## NaCl-type cuprous iodide
PET-OMat-S (machine-learned potential) results
remark: doubtful: it includes the strain energy of another functional's geometry
ΔEf: -0.02 eV atom⁻¹
experimental value: CuI (F-43m): formation enthalpy -67.78 kJ/mol (298 K)

## TiNb3O8 (Immm, No. 71)
revPBE results
N(E) within ~0.4 eV of EF: 0.560 states/eV per atom

## SrAl4 (I4/mmm)
LDA (VWN) results
N(E) within ~0.2 eV of EF: 0.258 states/eV per atom

## Mg10TlGa (C2, No. 5), biaxial ε∥ = -1.5%, (001) plane
SevenNet-l3i5 (machine-learned potential) results
V/N: 22.2 Å3/atom

## SrAl2TiO6 (R32, No. 155)
rigid-ion Morse (force field) results
lowest zone-centre optic mode frequency (negative when imaginary): -208.7 1/cm

## NbMoN2 (Pmm2, No. 25), biaxial ε∥ = -3.6%, (001) plane
LDA (VWN)+SOC results
N(E) within ~0.2 eV of EF: 0.359 states/eV per atom

## Co3Sn2S2 (R-3m), -0.5% biaxial strain in the (0001) plane
MACE-MPA-0 (machine-learned potential) results
elastic strain energy: 0.545 meV atom⁻¹
mean in-plane stress σ∥ (positive = tensile): -1.137 GPa

## SiTi (I-4m2)
PBE results
calculated density: 3.945 g/cc
average distance from each atom to its closest neighbor: 2.515 Å
length of lattice vector a: 4.842 Å
unit-cell edge length c: 2.728 Å
average Ti-site bond length (6 nearest neighbors): 2.586 Å
experimental value: SiTi (Pnma): density 4.21 g/cm³ (X-ray)

## Na2MnZnSb2 (P-4m2), +2% biaxial strain in the (001) plane
PBE results
magnetic moment per atom: 0.00 μB per atom

## Fe2PtNi (Pmmm), +3% biaxial strain in the (010) plane
PBEsol results
V/N: 12.5 Å3/atom

## In6TeSe2S3 (Cm), -2.4% uniaxial strain along [100]
LDA results
remark: doubtful: it includes the strain energy of another functional's geometry
elastic strain energy: -0.505 meV atom⁻¹

## 2H delafossite copper(I) aluminate, biaxial ε∥ = -1.2%, (0001) plane
r2SCAN results
elastic strain energy: 3.422 meV atom⁻¹
mean in-plane stress σ∥ (positive = tensile): -4.729 GPa